Simulation summary

triclinic Ba4Bi3SbO10 in P1 was studied in DFT-r2SCAN, where its average distance d_avg from Sb to the 4 nearest atoms equals 2.156 Å.
VMnIrNi in Pmmm (+1% uniaxial strain along [100]) was studied in DFT-PBEsol (remark: doubtful), where its lowest optical-branch frequency at the BZ center (negative for an imaginary mode) equals 153.5 1/cm.